First-principles data

CaAu2Zn5 in Immm | SevenNet-l3i5 (machine-learned potential) | formation energy per atom -0.35 eV atom⁻¹
V2MoFe in Fm-3m | HSE06 | calculated bandgap energy 0.00 eV
Zr₂Sc₁₆As₆P₉S₃ in P1̄, mid pair | vdW-DF-cx | average DOS within approximately ±0.4 eV of the Fermi level 0.263 states/eV per atom
CoPTe in Pmn21, neutral P vacancy, 24-atom cell | r2SCAN | average DOS within approximately ±0.4 eV of the Fermi level 0.307 states/eV per atom
1T-silicon ditelluride, substitutional Pd on the Si site (PdSi), on 1 of 9 sublattice sites | HSE06 | average DOS within approximately ±0.4 eV of the Fermi level 0.226 states/eV per atom
Sc₅Ni₂Sn in Fmmm, substitutional Co on the Ni site (CoNi), on 1 of 8 sublattice sites | HISS (remark: doubtful: it relaxed to a cell whose proportions differ from the given one's by over 8%) | average DOS within approximately ±0.4 eV of the Fermi level 0.591 states/eV per atom
FeAlGe in P42/mmc, Ni substituting for Fe, 1 in 8 | SOGGA | average DOS within approximately ±0.4 eV of the Fermi level 0.627 states/eV per atom
MgScPd₆ in P4/mmm, neutral Mg on the Pd site (MgPd) (next to 8 Pd and 4 Sc), 32-atom simulation cell, with respect to the elemental phases | vdW-DF-cx (remark: doubtful: it includes the strain energy of another functional's geometry) | formation energy -0.45 eV
Nb₂AlC MAX phase, substitutional Be on the Al site (BeAl), on 1 of 8 sublattice sites | TASK | average DOS within approximately ±0.4 eV of the Fermi level 0.321 states/eV per atom
CuTeSeCl in P21/c, sheet, 1 layer | r2SCAN+D3(BJ) | electron affinity 4.26 eV
GaB₂P₃ in Cm, neutral interstitial O atom (Oᵢ), 24-atom simulation cell, with respect to the elemental phases | SevenNet-0+D3(BJ) (machine-learned potential) | formation energy -1.22 eV
Zr₅Rh₄Cu in P4/mmm, (110) slab, 7.0 Å thick | HSE06 (remark: doubtful: it includes the strain energy of another functional's geometry) | specific surface energy 1.51 J/m^2
HgIn₄P₄S in R3m, (112̄0) slab, 8.3 Å thick | HSE06 | calculated bandgap energy 2.02 eV
YAuAgAl in F-43m, neutral Y-on-Au antisite, 32-atom cell, from the pure elements | r2SCAN | formation energy 2.06 eV
Cd3Al2GaBi3Te3 in Cm | r2SCAN+SOC (remark: doubtful: it includes the strain energy of another functional's geometry) | formation energy per atom -0.26 eV atom⁻¹
AgInTe2 in I-42d, Cd substituting for Ag, 1 in 8 | r2SCAN | cell length a 6.540 Å | length of lattice vector c 12.95 Å | mean dopant-site bond length (CN = 4) 2.858 Å | relative change in volume per atom 1.625 %
Ti₂Ta₂Ge₃Si₅ in C2, substitutional In on the Si site (InSi) (next to 4 Ge, 5 Si, 3 Ta and 2 Ti), on 1 of 10 sublattice sites | PBEsol | energy of substitution 1.33 eV
GaSi₂GeC₃N in Pm | TASK | CBM effective mass 0.45 mₑ
RuIr in Pmma, (001) slab, 18.8 Å thick | r2SCAN | specific surface energy 2.97 J/m^2
Sr₃V₂O₅H₂ in Immm | r2SCAN (remark: not the ground state) | formation energy per atom -2.39 eV atom⁻¹
NiSe₂ (nickel diselenide), substitutional Br on the Se site (BrSe) in a sheet, 5.56% Br-doped | HSE06 | electron affinity 5.20 eV
6H-barium ruthenate, substitutional Sr on the Ba site (SrBa) (site 1 of 2), on 1 of 6 sublattice sites | r2SCAN | energy of substitution 0.14 eV
Mg₃Y₃Pd₂Au in P6̄2m | PBEsol | atomic volume 21.4 Å³ per atom
CaMg₄Sn₃ in P4/mmm, substitutional Cd on the Mg site (CdMg), 6.25% Cd-doped | HSE06 | average DOS within approximately ±0.4 eV of the Fermi level 0.170 states/eV per atom